Computed values

## O-site vacancy in 1:1 Ga:Zn amorphous oxide (cation atomic ratio), model 7 (162 atoms/cell), Fermi level at E$_C$, reservoir ½O$_2$
DFT-HSE06 results
remark: a learned potential made the glass; not checked against measurements
sum of the lowest formation energy and the long-range migration barrier, charge +2: 5.10 eV

## HfSiSe (space group P4/nmm), r2SCAN structure
r2SCAN with spin–orbit coupling results
resistivity–mean free path product for transport along a, constant-λ approximation: 23.4 ×10⁻¹⁶ Ω m²
ρλ along the c axis at constant λ: 165 ×10⁻¹⁶ Ω m²
ρλ product (constant mean free path, from the direction-averaged conductivity): 32.7 ×10⁻¹⁶ Ω m²

## non-crystalline In-Ga oxide of metal composition In:Ga = 1:1, Ga atom (with a share of the trapped electrons; neighbours O at 1.88, 1.90 and 1.96 Å; nearest metal Ga at 2.43 Å; 3.1 Å from the defect) at interstitial H (charge -1; as a hydroxyl; nearest metals Ga at 2.4 Å, In at 2.6 Å, Ga at 2.9 Å, Ga at 3.0 Å and Ga at 3.1 Å)
DFT-r2SCAN results
remark: not checked against measurements; a learned potential made the glass; metals trap two of the electrons, and in HSE06 such forms are almost never as stable as charge +1; includes a lasting rearrangement of the glass; without the cell's charged background, about 0.2 eV higher per unit of positive charge; with the core hole its sign may differ
initial-state Ga 1s core-level binding energy shift relative to the Ga average in the defect-free film: 0.00 eV
change in the atom's initial-state Ga 1s binding energy on introducing the defect: -0.17 eV

## the gas-phase ion-pair formation e⁻ + SiF3(NiPr2) → SiF3⁻ + NiPr2⁺ (rearranged) + e⁻
ωB97M-V//ωB97X-D3(BJ) results
remark: not checked against measurements
minimum energy thermochemically required for the reaction at 0 K: 7.14 eV

## Si, $\mathrm{Ir_{Si}}$, charge +1, atom: Si with 1 Ir at 2.33 Å and 3 Si at 2.38 Å, 2.3 Å from the defect
PBEsol ΔSCF on r2SCAN geometries results
remark: such values missed their lab check; one k-point can split like atoms by about 0.3 eV; the frozen core may make Si's shifts 10 to 20% too large; less sure, as charge may have moved towards the hole
Si 2p core-level binding energy shift from the defect-free crystal: 0.36 eV

## fourth transition state in the aqueous cleavage of the Si-N bond of SiF2-NH in the ring SiF2NH(SiH2NH)2 (a cluster model of silicon nitride) by HF, 3 further explicit waters, etchant at 1 mol/L, associative path; at this point: Si-N breaks
ωB97M-V/SMD//B3LYP-D4 results
Wiberg bond index of the Si–N bond to the leaving group: 0.10
IAO atomic charge at the Si centre: 1.95 e
leaving-nitrogen IAO charge: -1.01 e

## gas-phase reaction BH2I → BH2 + I
r2SCAN-D4//PBE0-D3(BJ) results
remark: not checked against measurements
reaction enthalpy at 298 K: 351.0 kJ mol⁻¹

## amorphous InGaZnO$_4$, Ga atom (bonded to 5 O; to 6 O without the defect; 3.97 Å from the defect) at an O vacancy (charge +2; the missing O was bonded to 1 In, 1 Ga and 1 Zn; nearest metals In at 2.1 Å, Zn at 2.2 Å, Ga at 2.4 Å, Zn at 2.9 Å and Zn at 3.0 Å)
HSE06 on r2SCAN geometries results
remark: such values missed their lab check; a learned potential made the glass
⁷¹Ga quadrupolar coupling constant C_Q: 14.6 MHz